Simulation summary

According to GAM, Al<sub>2</sub>PtNi [P4/mmm] (uniaxial strain ∥ [001]: +1.6%, transverse dimensions constant) (remark: without LO-TO splitting) has a highest phonon wavenumber at q = 0 (without LO–TO splitting) of 342 cm^-1. According to DFT (r2SCAN), BaSiF6 [R-3m] has a calculated E<sub>gap</sub> of 8.79 eV. According to hybrid DFT (HSE06), Y<sub>2</sub>S<sub>2</sub>Te [P-3m1] has a volume of 26.4 Å³ per atom. According to DFT (PBEsol), GaCu<sub>2</sub>Mg [P4/mmm] has an elastic stiffness c13 of 90.49 GPa, an elastic stiffness c33 of 107.9 GPa, an elastic stiffness c44 of 62.11 GPa, a Poisson's ratio (Hill) of 0.331, a longitudinal wave speed c<sub>L</sub> in a polycrystal of 4.730 km s⁻¹ and a polycrystalline shear wave velocity of 2.378 km s⁻¹. At the MACE-MPA-0 (machine-learned potential) level, CdHgSeTe [Pm] (+0.8% uniaxial strain along [001]) (remark: without LO-TO splitting) shows a highest phonon wavenumber at q = 0 (without LO–TO splitting) of 159 cm^-1. According to mBEEF, AgLi<sub>2</sub>NaI<sub>4</sub> [I-42m] has an enthalpy of formation of -1.22 eV/atom. At the hybrid DFT (HSE06) level, spinel In<sub>2</sub>CdO<sub>4</sub> [Fd-3m] ([001] axis strained uniaxially by -1%) shows a lowest optical phonon frequency at Γ (imaginary shown as negative) of 88.12 cm^-1. At the DFT (PBEsol) level, Hg<sub>2</sub>Mg<sub>2</sub>S<sub>3</sub>Se [R3m] (-3% biaxial (11-20) strain at constant perpendicular cell length) shows a strain energy per atom of 17.74 meV/atom and a direction-averaged in-plane stress σ<sub>ip</sub> (positive for tension) of -4.029 GPa.